DFT results

With RPA@PBEsol, we obtain for Mn2B2Al MAB phase (remark: doubtful: it includes the strain energy of another functional's geometry) a formation energy of -0.4 eV per atom.